DFT results

Crystal; Space group; Case; Functional; Single-atom spring constant k_max along the stiffest direction with all other atoms clamped [eV/Å²]; Second-largest eigenvalue of the single-atom Hessian (all other atoms frozen) [eV/Å²]; on-site force constant along the softest direction (all other atoms fixed) [eV/Å²]
wurtzite GaN; P63mc; Ge on Ga's site next to Li on Ga's site, charge -1, Cs symmetry, atom: the defect's Li, with 4 N as neighbours; r²SCAN; 6.17; 5.81; 5.17